Calculated properties

Calculations on C5FeO5 in C2/c, #15 (-1% biaxial strain in the (001) plane) with rVV10 yield an energy relative to the unstrained cell of 0.175 meV/atom and a mean in-plane stress, positive in tension of -0.188 GPa.
Calculations on Ni3Ag2Al in C2/m with LDA yield a density of states within about 0.2 eV of the Fermi level of 0.496 states/eV per atom.
With GLLB-SC, we obtain for C6H2F4O2 in P21/c (+3% biaxial strain in the (010) plane, other dimensions held) (remark: doubtful) a hole mass (harmonic mean over directions) of 8.843 m_e.
With PBEsol, we obtain for Mg2ZnSnO4 in C2/m, #12 (remark: doubtful: it relaxed to a cell whose proportions differ from the given one's by over 8%) an extinction coefficient at 193 nm of 1.070.
With r²SCAN, we obtain for ScMnH5 in C2/c, #15 (remark: doubtful) a density of states within about 0.4 eV of the Fermi level of 0.260 states/eV per atom.
Calculations on ZnSnBi2 in Pmmn, #59 with r²SCAN yield a formation energy of 0.19 eV per atom.
Calculations on Pd3In in Pm-3m, #221 (+3.6% biaxial strain in the (110) plane) with PET-OMAD-S (machine-learned potential) yield a volume of 16.3 Å³ per atom.
With r²SCAN, we obtain for Mn4CoPtNi4 in P4/m, #83 (remark: not the ground state) a computed band gap of 0.00 eV.